Simulation summary

Task: estimate the strained cells' levels (r2SCAN, without spin-orbit coupling) result for β-SbBr3.
Answer: valence-band deformation potential 0.9 eV

Task: estimate the HSE result for GaInSe2Cl2 (space group P21, no. 4).
Answer: net magnetization 0.00 μB/atom

Q: What does r²SCAN give for the (101) surface of Mg3InGaSn3Sb8 (space group P-4)?
A: The γ_surf is 0.61 J m⁻².

Task: estimate the G0W0 from r2SCAN, with spin-orbit coupling where it matters, at 300 K result for SnGa2ZnAs4 (space group I-42m, no. 121) (start: r²SCAN, carriers: electrons).
Answer: G0W0 electron density-of-states effective mass 0.05 m_0

Q: What does r²SCAN give for CdOs5Ti6 (space group P4/mmm, no. 123) (remark: the magnetic order is undecided)?
A: The maximum local magnetic moment is 0.28 Bohr magnetons, the magnetization is 0.00 T, the magnitude of the spin polarisation of the Fermi-level density of states is 0.00 % and the E(lowest non-FM order) − E(FM) is -2 meV per magnetic atom.

Q: What does r²SCAN give for La2NdTe3 (space group P-62m)?
A: The G-modulus is 32 GPa and the elastic modulus is 80 GPa.

Task: estimate the r2SCANh result for GeNbWO5N (space group Cc, no. 9) (remark: without LO-TO splitting).
Answer: highest Γ-point phonon frequency 981 cm-1

Q: What does r²SCAN give for In7B6Se6(11-20) surface (space group R-3, no. 148)?
A: The γ_surf is 0.12 J m⁻².

Q: What does r2SCAN+rVV10 give for the (110) surface of SeO2 (space group P212121)?
A: The ionization potential (IP) is 7.39 eV.

Q: What does r2SCAN+rVV10 give for Zn2AuInTe4 (space group I-4)?
A: The computed band gap is 0.56 eV.

Task: estimate the r2SCAN+rVV10 result for W7Te12S14 (space group P3, no. 143).
Answer: E_form -0.53 eV atom⁻¹

Q: What does r2SCAN+rVV10 give for CsAg3Hg2SnAs4Se12 (space group P1)?
A: The computed band gap is 0.89 eV.

Task: estimate the r²SCAN result for Pb3TlMg4 (space group Im-3m, no. 229).
Answer: median-to-maximum ratio of the plasma frequencies along the three principal axes 1, solar absorptance of a flat surface 17 %, visible light transmission (VLT) at 10 nm film thickness 48 %, −ε1/ε2 at 800 nm 3.63, 800 nm reflectivity 92 % and polarization contrast in reflectance at 800 nm 0 points

Task: estimate the r2SCAN, for the best-conducting or the mean polarisation result for ThTb3C2 (space group R-3m, no. 166) (remark: above a zero of ε1 at 1.69 eV that is too damped to count).
Answer: lowest plasmon energy for the most conductive or the average polarisation 13.66 eV

Q: What does r²SCAN give for Sn5TeS4 (space group Pnma, no. 62)?
A: The B0 is 22 GPa.

Task: estimate the GGA-PBEsol result for Sn4In (space group P6/mmm, no. 191).
Answer: G-modulus 19 GPa and elastic modulus 50 GPa

Task: estimate the HSE result for Cs3ScP2O8 (space group P-3m1, no. 164).
Answer: computed Eg^dir 6.19 eV

Task: estimate the r²SCAN result for Bi2InLa(11-1) surface (space group P21/m, no. 11) (remark: perhaps lowered by a distortion).
Answer: γ_surf 0.56 J m⁻²

Task: estimate the Meep, on r2SCAN result for YMgGa (space group P63/mmc).
Answer: WGP ER (λ = 365 nm) 33.3 dB and wire-grid polarizer transmittance at 365 nm 65 %

Task: estimate the HSE result for Be4Pd2Se5S (space group P-4m2).
Answer: computed band gap 1.38 eV

Q: What does r2SCAN+U give for VCrMnO6 (space group P-1, no. 2)?
A: The G-modulus is 55 GPa and the elastic modulus is 139 GPa.

Task: estimate the HSE result for SiO2 (space group Cc, no. 9).
Answer: computed band gap 7.52 eV
In experiments on SiO2 (quartz, P3121), the band gap is 9.0 eV (approximate).

Task: estimate the r²SCAN result for Nb2YLaO2N4(100) surface (space group Pmc21, no. 26).
Answer: γ_surf 1.48 J m⁻²

Q: What does HSE give for ThCuLa2O6 (space group P4/mmm, no. 123)?
A: The computed Eg^dir is 2.45 eV.

Q: What does HSE give for AlRb5O4 (space group Pca21, no. 29)?
A: The computed band gap is 2.88 eV.

Q: What does isotropic Eliashberg theory in r2SCAN give for CuLi2 (space group Fmmm, no. 69) (spin-orbit: if heavy)?
A: The Tc (isotropic Migdal–Eliashberg) is 0.0 K.

Task: estimate the HSE06+D3 result for GeSb2I2 (space group R-3m).
Answer: net magnetization 0.00 μB/atom

Q: What does r²SCAN give for Ag9Ti4C3 (space group P-3m1, no. 164)?
A: The volume per atom is 15.0 Å^3/atom.

Q: What does HSE give for MgCuN (space group P63/mmc, no. 194)?
A: The computed Eg^dir is 1.22 eV and the density is 4.04 g/cc.

Task: estimate the r²SCAN result for V7S13 (space group R3, no. 146).
Answer: volume per atom 17.8 Å^3/atom

Q: What does r2SCAN+rVV10 give for InZn2OF5 (space group P21, no. 4)?
A: The computed band gap is 2.01 eV.

Q: What does Boltzmann transport at a constant relaxation time (r2SCAN's bands fitted to HSE06's, with spin-orbit coupling) give for HfTeS (space group C2/m, no. 12) (temperature: 600, bands: hse06, doping: 20)?
A: The p-type Seebeck coefficient S (CRTA, p = 10²⁰ cm⁻³, T = 600 K) is 37 μV/K, the p-type conductivity mass at 600 K and a doping level of 10²⁰ cm⁻³ is 0.38 m_0 and the Fermi surface complexity factor at 600 K for a hole concentration of 10²⁰ cm⁻³ is 2.7.